We ran the mean of r2SCAN and BEEF-vdW on O₂ on Re(0001) with no preadsorbed species and found that its ΔE‡(O₂ dissociation) is 0.00 eV, its O₂ adsorption energy (dissociative) is -6.89 eV and its work function of the surface before the arrival of O₂ is 5.13 eV.
We ran kinetic Monte Carlo on BEEF-vdW (VASP) on O/V(110) after exposure to 300 L of O₂ at 600 K and found that its O coverage is 1 ML.
We ran r2SCAN (our DFT code, unrelaxed) on substitutional Sb on Si site 1 (3 Ge and 1 Si neighbors) in layer 1 of the a-Ti₀.₅₀(Si,Ge)0.50/Si₀.₅Ge₀.₅ interface (sample 15) and found that its segregation energy relative to the bulk is -1.20 eV and its change in n-type Schottky barrier height is -0.520 eV.
We ran ωB97M-V (PySCF) on the insertion of GeFCl into H3C-SiH3 and found that its S–T splitting of the inserting fragment is 320.00 kJ/mol.
We ran DFT-HSE06 on Li hopping along O-Si⁴⁺-O at a Si(001)/SiO2 interface, model B (around 20: Si-O-Si 149° and 144°) at -1.5% strain and found that its energy of formation relative to the atom in the silicon crystal is 0.11 eV.
We ran r2SCAN (VASP, free layers: 2, k points: 12, layers: 4) on oxygen chemisorbed on a one-atom-thick technetium overlayer on the (111) face of palladium and found that its adsorption energy of oxygen at a coverage of 1/4 ML is -4.04 eV and its differential O adsorption energy from 1/4 to 1/2 ML is -3.61 eV.
When the S-decorated (101̄4) grain boundary of Ru (interstitial site no. 1) is calculated with LDA (Quantum ESPRESSO, on a learned potential's structure), the segregation energy normalized by the number of defects is -2.71 eV and the boundary energy γ is 0.45 J/m2.
We ran r2SCAN (our DFT code, on a learned potential's structure, transmission mesh ang: 130) on Cu Σ11(113) GB + Cu vacancy (loose site) + S_Cu (tight site) in a 2× cell and found that its resistance-area product is 0.885 fΩ m².
We ran PET-MAD (a learned potential) on O2 on Os(0001), bare and found that its ΔE‡(O₂ dissociation) is 0.00 eV and its O₂ adsorption energy (dissociative) is -6.87 eV.
When the B dopant occupying Si site 3 in plane 1 of an amorphous Ti₀.₅₀Si₀.₅₀ contact to Si (3 Ti and 3 Si nearest neighbors, sample 23) is calculated with a tunnelling model on HSE06 + spin-orbit coupling, the log₁₀ of contact resistivity ρc in Ω-cm² is -8.73.
We ran r2SCAN (our DFT code, on a learned potential's structure, mesh ang: 45) on the molybdenum grain boundary with Σ7 misorientation and boundary plane (123) and found that its boundary energy γ is 2.09 J/m2.
We ran BEEF-vdW (VASP, free layers: 2, k points: 12, layers: 4) on oxygen on a monolayer of Ni on Pd(111) at -1.5% strain and found that its adsorption energy of oxygen at a coverage of 1/4 ML is -2.63 eV and its surface-normal vibrational wavenumber of O at 1/4 ML is 365 cm⁻¹.